Calculated properties

formula	symmetry	case	method	remark	result
SrIn₅	No. 216	neutral indium self-interstitial, 24-atom supercell, In-rich conditions	HSE06	doubtful: it includes the strain energy of another functional's geometry	energy of formation 0.30 eV
ScPt₅Zn₄	No. 123	-	r2SCAN+SOC	doubtful: it includes the strain energy of another functional's geometry	E_f -0.72 eV per atom
(100)-oriented Hf₂IrSi₂ surface	No. 71	7.5 Å slab	r2SCAN	-	surface formation energy 2.64 J/m²
Mg₂ScSbO₆	No. 146	neutral antimony on the magnesium site (site 2 of 2), 40-atom supercell	r2SCAN+rVV10	-	calculated largest Eg near the Fermi energy 2.609 eV; calculated E_gap (HOMO-LUMO) 0.000 eV
Cs₂U₂O₇ (caesium diuranate)	No. 12	neutral oxygen self-interstitial, 33-atom supercell, elemental reference states	HSE06	doubtful: it includes the strain energy of another functional's geometry	energy of formation 1.34 eV
U₃Cu₄Ge₄	No. 12	-	PBEsol	-	length of lattice vector a 7.701 Å; b lattice parameter 13.57 Å; lattice parameter c 4.290 Å
Y₂Pt₃PdGa₄	No. 115	-	r2SCAN	-	DOS within ~0.4 eV of EF 0.522 states/eV per atom
Cs4RhO4	I4/m	-	r2SCAN	not the ground state	mean atomic volume 24.7 Å^3/atom
Tl₂Se₂O₅	No. 1	neutral thallium-site vacancy (5-fold site), 27-atom supercell	PBEsol	doubtful	total magnetic moment per cell 0.333 μB; largest on-site spin moment 0.080 μB
delafossite PdCoO2	R-3m	Ga substituting for Pd, 1 in 7	r2SCAN+SOC	-	DOS within ~0.4 eV of EF 0.178 states/eV per atom
MoPtNi₂	No. 139	neutral platinum-site vacancy, 32-atom supercell, elemental reference states	r2SCAN+rVV10	-	energy of formation 2.54 eV
HfTiWGe₆	No. 3	neutral hafnium-site vacancy, 36-atom supercell, elemental reference states	SevenNet-l3i5 (machine-learned potential)	-	energy of formation 2.40 eV
HfS₃ (hafnium trisulphide)	No. 11	substitutional scandium impurity at the hafnium site, 1 out of 8	r2SCAN+D3(BJ)	-	length of lattice vector a 5.113 Å; b lattice parameter 3.574 Å; lattice parameter c 9.019 Å; average nearest-neighbor distance at the 8-coordinate dopant site 2.653 Å; change in cell volume per atom 0.303 %
(001)-oriented SrFeN₂ surface	No. 14	12.3 Å slab	PBEsol	-	vacuum work function 2.69 eV
Ga₄Al₂N₃P₃	No. 3	neutral aluminum-site vacancy (site 2 of 2), 24-atom supercell, elemental reference states	r2SCAN+rVV10	-	energy of formation 3.75 eV
La₂Rh₃Zn	No. 166	neutral lanthanum on the rhodium site, 24-atom supercell, elemental reference states	PBEsol	-	energy of formation 2.83 eV